antiferrodistortive strontium titanate, Al_{Ti}-F_{O} associate, charge +1, spin 1/2, on the O site with 4 Sr and 2 Ti at a mean 2.49 Å, about C1 symmetry, nucleus: Sr with 11 O at 2.68 to 2.82 Å and 1 F at 2.94 Å, 2.72 Å from the atom with the most spin; DFT-HSE06 (remark: some of the distortion may be the host's own; the sign means little, as η is near 1); ⁸⁷Sr quadrupole coupling e²Qq/h: 13.3 MHz; EFG asymmetry parameter η: 0.99
HfZrO4 (Pc), C on O's site next to Sr on Hf's site, polar orthorhombic phase, Hf and Zr in alternate (001) planes, charge +1, spin 1/2, on the O site with 2 Hf and 2 Zr at a mean 2.19 Å, about C1 symmetry, nucleus: Sr with 7 O at 2.26 to 3.08 Å, part of the defect, 3.13 Å from the atom with the most spin; DD-PBE0 on HSE06 geometries (remark: this charge is never the stable one); ⁸⁷Sr quadrupole coupling e²Qq/h: 103 MHz; spin-up minus spin-down electron count in the atom's Voronoi cell: -0.001 electrons
monoclinic hafnium oxide (P21/c), S_{O}-Sr_{Hf} associate, charge +1, spin 1/2, on the O site with 3 Hf at a mean 2.08 Å, about C1 symmetry, nucleus: Sr with 6 O at 2.25 to 2.51 Å and 1 S at 2.74 Å, part of the defect, 2.74 Å from the atom with the most spin; DD-PBE0 on HSE06 geometries (remark: this charge is never the stable one); ⁸⁷Sr quadrupole coupling e²Qq/h: 77.9 MHz; spin-up minus spin-down electron count in the atom's Voronoi cell: 0.020 electrons